Calculated properties

Q: What does HSE06 ΔSCF on r2SCAN+rVV10 geometries give for a surface Ga atom (bonded to 3 As, and to C of the adsorbate; 0.1 Å below the adsorbate-free surface's top heavy atom) beside reacted GaEt3 (split into C4H10Ga (on As) and C2H5 (on Ga)) on clean GaAs(110) surface (0.74 nm⁻² coverage) (remark: its lab check passed, but had no case like this; its calibration, in a metal, may not carry over; other products may be lower)?
A: The core-level Ga 2p3/2 binding energy (from the vacuum level of the adsorbate-free surface, calibrated to one measured line) is 1121.43 eV.

Q: What does PBEsol ΔSCF on r2SCAN+rVV10 geometries give for a surface Ga atom (bonded to 3 As, and to O of the adsorbate; 0.6 Å below the adsorbate-free surface's top heavy atom) beside intact adsorbed acetic acid on clean In0.5Ga0.5As(110) surface (0.69 nm⁻² coverage) (remark: its lab check passed, but had no case like this; the alloy is an ordered stand-in; its calibration, in a metal, may not carry over)?
A: The core-level Ga 2p3/2 binding energy (from the vacuum level of the adsorbate-free surface, calibrated to one measured line) is 1121.76 eV.

Q: What does r2SCAN ΔSCF on r2SCAN+rVV10 geometries give for a surface Ga atom (bonded to 3 N, and to O of the adsorbate; level with the adsorbate-free surface's top heavy atom; Ga-N 1.91 to 1.98 Å, Ga-adsorbate O 1.87 Å) beside reacted hexafluoroacetylacetone (enol) (split into C5HF6O2 (on Ga and N) and H (on N)) on clean GaN(10-10) surface (1.01 nm⁻² coverage) (remark: its lab check passed, but had no case like this; its calibration, in a metal, may not carry over; other products may be lower)?
A: The core-level Ga 2p3/2 binding energy (from the vacuum level of the adsorbate-free surface, calibrated to one measured line) is 1122.32 eV.

Task: estimate the PBEsol ΔSCF on r2SCAN+rVV10 geometries result for a surface Ga atom (bonded to 4 O, and to O of the adsorbate; 1.9 Å below the adsorbate-free surface's top heavy atom) beside the adsorbed product of the step OH* + MeSO3H → O3SMe* + H2O on β-phase Ga2O3 (010) facet with a hydroxyl layer of 5.8 terminally bound and 5.8 bridge-bonded OH per nm² (0.73 nm⁻² coverage) (remark: its lab check passed, but had no case like this; its calibration, in a metal, may not carry over; the product may have lower forms).
Answer: core-level Ga 2p3/2 binding energy (from the vacuum level of the adsorbate-free surface, calibrated to one measured line) 1122.73 eV